DFT results

beta-Y₂NCl₃
functional: DFT (PBEsol)
electron effective mass: 1.40 m_e

D019 WIr₃, under biaxial strain of +0.8% in the (11-20) plane
functional: MACE-MPA-0 (machine-learned potential)
energy relative to the unstrained cell: 4.804 meV/atom
mean in-plane stress, positive in tension: 6.467 GPa

monoclinic Ge1 S2 Se2 W1 (C2/m)
functional: rVV10
volume: 22 Å³/atom

MgHgGe2As4 (I-4)
functional: GAM
bulk modulus: 44 GPa

monoclinic Mo1 Pt3 S8 (C2/m)
functional: r2SCAN+rVV10
mean distance from the S site to its 3 nearest neighbours: 2.401 Å

Zr3Ir2Cu (Cmmm), -1.5% uniaxial strain along [001]
functional: PET-OMAD-S (machine-learned potential)
volume: 17 Å³/atom

tetragonal Ga1 Mn2 N1 Ru1 (P4/mmm)
functional: PBEsol+DMFT
largest lasting moment of a d shell in the paramagnet: 2.760 μB
largest instantaneous moment of a d shell: 3.146 μB

monoclinic Bi4 Pb4 Se5 Te5 (Pm), under biaxial strain of +0.8% in the (001) plane
functional: HSE06@PBE
computed band gap: 1.0 eV

stannite Cu₂HgSiTe₄ (I-42m), 1 GPa
functional: DFT (r2SCAN)
volume: 28 Å³/atom

orthorhombic Ca1 Pb1 Sn2 Te4 (Cmmm)
functional: mBEEF
computed band gap: 0.2 eV

C34H30N4S2 (P-1), at 2 GPa
functional: r2SCAN+D3(BJ)
lattice constant a: 4.211 Å
lattice constant b: 8.852 Å
lattice constant c: 16.58 Å
density: 1.554 g/cm³
mean distance to the nearest neighbour: 1.173 Å
shortest distance from H to its first shell of neighbours: 1.078 Å

triclinic Ag2 Ge1 Hg1 Se2 Te2 (P1)
functional: DFT (r2SCAN)
remark: doubtful: the gap is so narrow that the bands may be inverted
hole mass (harmonic mean over directions): 0.504 m_e

monoclinic Pb8 S5 Se3 (Cm), Cm-type order, 50% pairs of dissimilar atoms
functional: DFT (r2SCAN)
volume: 28 Å³/atom

monoclinic Au2 Cs3 I1 (C2/c)
functional: DFT (r2SCAN)
remark: doubtful
hole mass (harmonic mean over directions): 1.409 m_e

rhombohedral C1 Mo1 N1 Zr1 (R3m)
functional: AM05
volume: 11 Å³/atom

tetragonal Ir8 Mn1 (I4/mmm)
functional: DFT (r2SCAN)
magnetic moment: 0.1 μB/atom

Ru5Co (Pmmm)
functional: DFT (PBEsol)
density of states within about 0.2 eV of the Fermi level: 1.168 states/eV per atom

monoclinic Ge3 Hf2 Si1 Ta6 (C2)
functional: DFT (r2SCAN)
lattice constant a: 8.936 Å
lattice constant b: 8.838 Å
lattice constant c: 5.187 Å
density: 13.69 g/cm³
mean distance to the nearest neighbour: 2.641 Å
β of the conventional cell: 90.04 °

tetragonal Ag3 Cu4 (I4/mmm), under biaxial strain of -2% in the (001) plane
functional: PET-OMat-S (machine-learned potential)
energy relative to the unstrained cell: 1.545 meV/atom
mean in-plane stress, positive in tension: -0.865 GPa

orthorhombic Co3 Rh1 (Imm2)
functional: MS-B86bl
magnetic moment: 1.5 μB/atom

trigonal As2 Li2 Th1 (P-3m1)
functional: hybrid DFT (HSE06)
bulk modulus: 56 GPa

tetragonal Al5 Ru1 U1 (P4/mmm)
functional: DFT (PBEsol)
remark: not the ground state
density of states within about 0.2 eV of the Fermi level: 0.866 states/eV per atom
spin polarisation near the Fermi level: 17.09 %
shear modulus (Hill average): 76.96 GPa
Young's modulus (Hill average): 188.4 GPa
elastic constant C11: 213.1 GPa
elastic constant C12: 43.46 GPa

orthorhombic Cd3 Se3 Te1 Zn1 (Pmm2)
functional: vdW-DF
volume: 32 Å³/atom

trigonal Al5 As4 In1 P2 (P3m1), 2 GPa
functional: DFT (LDA)
hole mass (harmonic mean over directions): 0.274 m_e

hexagonal Co3 Si1 (P6₃/mmc), -1.5% axial strain in the [1-100] direction
functional: MACE-MPA-0 (machine-learned potential)
energy relative to the unstrained cell: 1.518 meV/atom
uniaxial stress, positive in tension: -3.047 GPa

tetragonal Co1 Cu1 Y2 (P4/mmm)
functional: DFT (PBEsol)
remark: not the ground state
magnetic moment: 0.1 μB/atom

trigonal Ga7 In1 S1 Se7 (P3m1), under biaxial strain of +2% in the (0001) plane
functional: PET-OMAD-S+D3(BJ) (machine-learned potential)
volume: 24 Å³/atom

chalcopyrite LiInTe₂
functional: LDA+SOC
computed band gap: 1.0 eV
expt.: band gap = 1.5 eV (tetragonal, direct)

P2TeSe8 (C2/m)
functional: rVV10
remark: doubtful: it relaxed to a cell whose proportions differ from the given one's by over 8%
density of states within about 0.4 eV of the Fermi level: 0.379 states/eV per atom

tetragonal Mg1 Ru1 Sc2 (P4/mmm)
functional: DFT (r2SCAN)
bulk modulus: 72 GPa

monoclinic Hg1 Mg1 Se6 Te4 Zn8 (C2)
functional: DFT (PBEsol)
computed band gap: 0.8 eV

K2MnF4 (Fmmm), on the lattice of Rb2MnF4
functional: DFT (PBEsol)
magnetic moment: 0.0 μB/atom